Calculated properties

crystal, symmetry, case, method, maximum first-shell bond length around chromium [Å], relative change in the (001) interplanar spacing [%]
Cr2Mo5, #69, -1% biaxial strain in the (001) plane, DFT (PBEsol), 3.042, 0.982
Fe2Cr, #69, -0.5% biaxial strain in the (001) plane, DFT (PBEsol), 2.428, 0.392